Simulation summary

DFT (LDA) gives Pb2Ti4O9ClF [Cm] (remark: doubtful: the cell and its end members may not have kept one structure) a ΔE_mix vs. C2/m Pb₂Ti₄O₉F₂ and C2/m Pb₂Ti₄O₉Cl₂ of -1.502 meV/atom.